compound & system & theory & remark & mid-film out-of-plane polarization as a fraction of the bulk value [%] \\
\hline
Pt(111)/w-Al₀.₆₇Sc₀.₃₃N(0001)/Pt(111) capacitor in short circuit & 8 cation planes thick, ordered alloy with zigzag chains of the rarer cation, fcc Pt strained to fit the film, abrupt single-domain model, with Ti in place of the metal of the electrode's first plane at its top interface, polarized toward the top interface & r2SCAN+rVV10 & not checked against measurements; an electrode reconstructed & 95 \\